DFT results

hybrid DFT (HSE06) predicts that In on Hf's site next to Lu on Hf's site in monoclinic HfO2 (P21/c) (charge -1, spin 1/2, about C1 symmetry, nucleus: O with 3 Hf at 2.05 to 2.15 Å, 2.65 Å from the atom with the most spin) (remark: this charge is never the stable one) has a PAW-sphere p spin population of the atom of 0.069 electrons.